Computed values

[a learned potential, quasi-harmonic to first order, on a structure that the potential relaxed and DFT didn't] PmPd5P (space group P4/mmm): axial thermal expansivity (1/c)(dc/dT) at room temperature from an ML potential = 10.2 10⁻⁶/K
[a learned potential, quasi-harmonic to first order, on a structure that the potential relaxed and DFT didn't] MoBO3 (space group R-3c): axial thermal expansivity (1/c)(dc/dT) at room temperature from an ML potential = 9.5 10⁻⁶/K